First-principles data

When a dangling bond on an N atom bonded to two Si, near the Si3N4–Si(001) interface (3.0 Å into the amorphous Si3N4 from interface 1, total charge 0, reaction: N-H + H′2 → N-H′ + HH′) is calculated with r2SCAN + harmonic transition-state theory (remark: one path at one site in one model; only H's modes are counted; no tunnelling; not checked against measurements), the forward H/D kinetic isotope effect at 125 °C is 2.4 and the forward H/D kinetic isotope effect at 400 °C is 2.3.

When a Ga DB backed by three As atoms near the GaAs(110)/HfO2 interface (1.0 Å into the GaAs from interface 1, the upper (110) face of GaAs against HfO2, total charge 0, reaction: Ga-H → bare Ga + H in a nearby bond) is calculated with r2SCAN + harmonic transition-state theory (remark: one path at one site in one model; the bonds that change differ from those named; only H's modes are counted; no tunnelling; not checked against measurements), the forward H/D kinetic isotope effect at 125 °C is 1.7, the forward H/D kinetic isotope effect at 400 °C is 1.5, the deuterium kinetic isotope effect (kH/kD) for the backward reaction at 125 °C is 1.8 and the deuterium kinetic isotope effect (kH/kD) for the backward reaction at 400 °C is 1.6.

We ran r2SCAN + harmonic transition-state theory on a C dangling bond (three Si back bonds) near the interface of SiO2 with the polar faces of 4H-SiC (0.8 Å into the 4H-SiC from interface 2, the C face, (000-1), of 4H-SiC against SiO2, total charge 0, reaction: C-H + HCl → C-Cl + H2) (remark: one path at one site in one model; an end point may not be fully relaxed; the reactants have a lower arrangement; only H's modes are counted; no tunnelling; not checked against measurements) and found that its forward H/D kinetic isotope effect at 125 °C is 5.4 and its forward H/D kinetic isotope effect at 400 °C is 2.8.

We ran r2SCAN + harmonic transition-state theory on a Ge dangling bond (backed by two Si and one Ge) near the interface of SiO2 on relaxed Si0.5Ge0.5(001) (0.9 Å into the Si0.5Ge0.5 from interface 1, total charge 0, reaction: Ge-H → H in one of that atom's back bonds) (remark: one path at one site in one model; only H's modes are counted, with one too many at the saddle; no tunnelling; the same calculation in HSE06 missed its lab check) and found that its forward H/D kinetic isotope effect at 125 °C is 1.3 and its forward H/D kinetic isotope effect at 400 °C is 1.1.

We ran r2SCAN + harmonic transition-state theory on V_N near the Al2O3/Al0.25Ga0.75N(0001) interface (0.9 Å into the Al0.25Ga0.75N from interface 2, the N face, (000-1), of Al0.25Ga0.75N against Al2O3, total charge +2, reaction: H in the N vacancy → the vacancy + H on a nearby anion) (remark: one path at one site in one model; only H's modes are counted; no tunnelling; not checked against measurements) and found that its forward H/D kinetic isotope effect at 125 °C is 1.3 and its forward H/D kinetic isotope effect at 400 °C is 1.4.

When an O vacancy near the interface between monoclinic HfO2(001) and amorphous SiO2, HfO2 on top (0.8 Å into the monoclinic HfO2 from interface 2, total charge +2, reaction: H in the O vacancy + H on a nearby anion → the vacancy + H2) is calculated with r2SCAN + harmonic transition-state theory (remark: one path at one site in one model; only H's modes are counted; no tunnelling; not checked against measurements), the forward H/D kinetic isotope effect at 125 °C is 2.6 and the forward H/D kinetic isotope effect at 400 °C is 2.0.

We ran r2SCAN + harmonic transition-state theory on a Ge dangling bond with three Ge back-bonds in the near-interface region of Ge(001) covered by GeO2 (1.5 Å into the Ge from interface 2, total charge -1, reaction: Ge-H + H in a bond of the channel → bare Ge + H2) (remark: one path at one site in one model; the bonds that change differ from those named; may include a change elsewhere in the stack; an end point may not be fully relaxed; only H's modes are counted; no tunnelling; not checked against measurements) and found that its forward H/D kinetic isotope effect at 125 °C is 3.0 and its forward H/D kinetic isotope effect at 400 °C is 2.0.

We ran r2SCAN + harmonic transition-state theory on an As dangling bond (backed by two Ga) near the interface of Al2O3 on As-terminated GaAs(001) (0.7 Å into the GaAs from interface 1, the upper As-terminated (001) face of GaAs against Al2O3, total charge 0, reaction: As-H → bare As + H on a nearby anion) (remark: one path at one site in one model; only H's modes are counted; no tunnelling; not checked against measurements) and found that its forward H/D kinetic isotope effect at 125 °C is 2.1, its forward H/D kinetic isotope effect at 400 °C is 1.7, its deuterium kinetic isotope effect (kH/kD) for the backward reaction at 125 °C is 3.7 and its deuterium kinetic isotope effect (kH/kD) for the backward reaction at 400 °C is 2.2.

We ran r2SCAN + harmonic transition-state theory on a Ge dangling bond (backed by two Ge and one O) near the interface of SiO2 on Ge(001) (0.6 Å into the Ge from interface 1, total charge +1, reaction: Ge-H → bare Ge + H in a nearby bond) (remark: one path at one site in one model; a carrier stays in the bands, so the reacting atoms have another charge; only H's modes are counted; no tunnelling; not checked against measurements) and found that its forward H/D kinetic isotope effect at 125 °C is 1.9, its forward H/D kinetic isotope effect at 400 °C is 1.6, its deuterium kinetic isotope effect (kH/kD) for the backward reaction at 125 °C is 1.5 and its deuterium kinetic isotope effect (kH/kD) for the backward reaction at 400 °C is 1.4.

We ran r2SCAN + harmonic transition-state theory on a regular Hf-O bond near the interface of HfO2 on In-terminated InAs(001) (3.2 Å into the amorphous HfO2 from interface 1, the upper cation-terminated (001) face of InAs against HfO2, total charge 0, reaction: among the atoms of Hf-O + H2, a step that breaks In-O, In-O, O-Hf, O-Hf, Hf-O and H-H and forms In-O, In-H, O-Hf, O-H, O-Hf, Hf-O and Hf-O) (remark: one path at one site in one model; a more direct path may be much lower; only H's modes are counted; no tunnelling; not checked against measurements) and found that its forward H/D kinetic isotope effect at 125 °C is 2.5, its forward H/D kinetic isotope effect at 400 °C is 2.1, its deuterium kinetic isotope effect (kH/kD) for the backward reaction at 125 °C is 2.8 and its deuterium kinetic isotope effect (kH/kD) for the backward reaction at 400 °C is 2.1.

When an In dangling bond with two P and one O back bonds near the interface between Al2O3 and In-terminated InP(001) (0.4 Å into the InP from interface 2, the lower cation-terminated (001) face of InP against Al2O3, total charge 0, reaction: In-H → H in one of that atom's back bonds) is calculated with r2SCAN + harmonic transition-state theory (remark: one path at one site in one model; the bonds that change differ from those named; only H's modes are counted; no tunnelling; not checked against measurements), the forward H/D kinetic isotope effect at 125 °C is 1.7 and the forward H/D kinetic isotope effect at 400 °C is 1.5.

We ran r2SCAN + harmonic transition-state theory on V_O near the Al2O3/In0.5Ga0.5As(110) interface (2.3 Å into the amorphous Al2O3 from interface 1, the upper (110) face of In0.5Ga0.5As against Al2O3, total charge +1, reaction: H in the O vacancy → the vacancy + H on a nearby anion) (remark: one path at one site in one model; only H's modes are counted; no tunnelling; not checked against measurements) and found that its forward H/D kinetic isotope effect at 125 °C is 1.8, its forward H/D kinetic isotope effect at 400 °C is 1.6, its deuterium kinetic isotope effect (kH/kD) for the backward reaction at 125 °C is 4.4 and its deuterium kinetic isotope effect (kH/kD) for the backward reaction at 400 °C is 2.6.

We ran r2SCAN + harmonic transition-state theory on an N vacancy near the interface of HfO2 on GaN(0001) (0.9 Å into the GaN from interface 2, the N face, (000-1), of GaN against HfO2, total charge +2, reaction: H in the N vacancy → the vacancy + H on a nearby anion) (remark: one path at one site in one model; only H's modes are counted; no tunnelling; not checked against measurements) and found that its forward H/D kinetic isotope effect at 125 °C is 1.7 and its forward H/D kinetic isotope effect at 400 °C is 1.5.

When a Ge dangling bond with three Ge back-bonds in the near-interface region of Ge(001) covered by Al2O3 (0.6 Å into the Ge from interface 2, the lower (001) face of Ge against Al2O3, total charge 0, reaction: Ge-H → bare Ge + H in a nearby bond) is calculated with r2SCAN + harmonic transition-state theory (remark: one path at one site in one model; only H's modes are counted; no tunnelling; not checked against measurements), the forward H/D kinetic isotope effect at 125 °C is 2.1, the forward H/D kinetic isotope effect at 400 °C is 1.7, the deuterium kinetic isotope effect (kH/kD) for the backward reaction at 125 °C is 1.6 and the deuterium kinetic isotope effect (kH/kD) for the backward reaction at 400 °C is 1.5.

When a Si dangling bond with three Si back-bonds in the near-interface region of Si(001) covered by HfO2 (0.6 Å into the Si from interface 1, the upper (001) face of Si against HfO2, total charge 0, reaction: Si-H + H′2 → Si-H′ + HH′) is calculated with r2SCAN + harmonic transition-state theory (remark: one path at one site in one model; an end point may not be fully relaxed; more than one step, with one saddle converged; only H's modes are counted; no tunnelling; the same calculation in HSE06 missed its lab check), the forward H/D kinetic isotope effect at 125 °C is 3.7, the forward H/D kinetic isotope effect at 400 °C is 2.6, the deuterium kinetic isotope effect (kH/kD) for the backward reaction at 125 °C is 3.2 and the deuterium kinetic isotope effect (kH/kD) for the backward reaction at 400 °C is 2.5.

We ran r2SCAN + harmonic transition-state theory on an ordinary near-interface O atom in the Si4O5N2/Si(001) system (0.5 Å into the amorphous Si4O5N2 from interface 2, total charge +1, reaction: H in a bond of the channel → H on the interface's O) (remark: one path at one site in one model; only H's modes are counted; no tunnelling; not checked against measurements) and found that its forward H/D kinetic isotope effect at 125 °C is 2.3, its forward H/D kinetic isotope effect at 400 °C is 1.8, its deuterium kinetic isotope effect (kH/kD) for the backward reaction at 125 °C is 4.4 and its deuterium kinetic isotope effect (kH/kD) for the backward reaction at 400 °C is 2.4.